* GaIn4PSb4 in R3m: GGA-PBEsol heat of formation -0.03 eV per atom
* Ni3IrZr2 in R-3m: GGA-PBEsol heat of formation -0.58 eV per atom
* Nb4GaC2 in R-3m: HSE (remark: doubtful: it includes the strain energy of another functional's geometry) heat of formation -0.63 eV per atom
* SnIrZrLi in F-43m: r²SCAN heat of formation -0.85 eV per atom
* VNb8 in I4/mmm: PET-OMat-S (machine-learned potential) heat of formation 0.03 eV per atom
* ZnCuPt2 in I4/mmm: RPA@r2SCAN (remark: doubtful: it includes the strain energy of another functional's geometry) heat of formation -0.42 eV per atom
* PdMoTiHf in P4mm: GGA-PBEsol heat of formation -0.44 eV per atom
* Ag2PF8 in C2/m: SevenNet-0 (machine-learned potential) (remark: doubtful: it includes the strain energy of another functional's geometry) heat of formation -1.88 eV per atom
* Sc6Mg2N in Fm-3m: rMS-RPBEl heat of formation -0.40 eV per atom
* LiPdSr2 in P4/mmm: PET-MAD-S 1.6 (machine-learned potential) heat of formation -0.30 eV per atom
* Pt6GeSi2 in Fmmm: WC (remark: doubtful: it includes the strain energy of another functional's geometry) heat of formation -0.62 eV per atom
* In4N2AsSb in P-4m2: HSE (remark: doubtful: it includes the strain energy of another functional's geometry) heat of formation 0.16 eV per atom